Q: What does r²SCAN with the gap of HSE06, with independent particles give for tetragonal perovskite sodium tantalate?
A: The highest principal refractive index n_max (λ → ∞) is 2.06 and the single-oscillator energy E_0 is 7.9 eV.

Q: What does r²SCAN+rVV10 with the gap of HSE06, with independent particles give for BaHgS₂ (No. 26)?
A: The highest principal refractive index n_max (λ → ∞) is 2.50 and the single-oscillator energy E_0 is 5.0 eV.

Task: estimate the r²SCAN with the gap of HSE06, with independent particles result for Ba₄HfTi₃O₁₂ (No. 107).
Answer: highest principal refractive index n_max (λ → ∞) 2.19 and single-oscillator energy E_0 7.8 eV

Q: What does r²SCAN+rVV10 with the gap of HSE06, with independent particles give for BaAg₂GeS₄ (No. 121)?
A: The highest principal refractive index n_max (λ → ∞) is 2.49 and the single-oscillator energy E_0 is 5.9 eV.